Computed values

r2SCAN+U+rVV10 predicts that CsRbMnCl4 [P2_1/m] has a CBM effective mass of 0.56 m_0.

r2SCAN+rVV10 gives Mg2Ga2Se4S [P-3m1] a CBM effective mass of 0.17 m_0.

r2SCAN+rVV10 gives Cs2NpPu2S6 [C2/m] a CBM effective mass of 3.10 m_0.

r2SCAN+rVV10 predicts that SeIBr [Cm] has a CBM effective mass of 0.57 m_0.

r2SCAN+U predicts that RaCr(AsO4)2 [C2/m] has a CBM effective mass of 3.60 m_0.

r²SCAN gives BiAlO3 [Pmc21] a CBM effective mass of 0.36 m_0.

r²SCAN gives K4Ac3BiO8 [R-3m] a CBM effective mass of 4.20 m_0.

r²SCAN gives ZnGeAsP [Cc] a CBM effective mass of 0.23 m_0.

r2SCAN+rVV10 predicts that CmTeI [Pmmn] has a CBM effective mass of 2.50 m_0.

r2SCAN+rVV10 predicts that BaCaMgSb2 [Cmc2_1] has a CBM effective mass of 0.32 m_0.

r²SCAN predicts that Zn3Ga2Cr12Se24 [I-4m2] has a CBM effective mass of 0.24 m_0.

r²SCAN gives Eu2Be2GeO7 [P-42_1m] a CBM effective mass of 40.00 m_0.

r²SCAN predicts that Er2Zn(SO4)2(TeO3)2 [P-1] has a CBM effective mass of 2.70 m_0.

r²SCAN predicts that Ca2MgN2 [P2_1/c] has a CBM effective mass of 0.31 m_0.

r²SCAN predicts that PtU2S4 [Fdd2] has a CBM effective mass of 3.40 m_0.

r2SCAN+U gives Li4MnPdO6 [C2] a CBM effective mass of 1.80 m_0.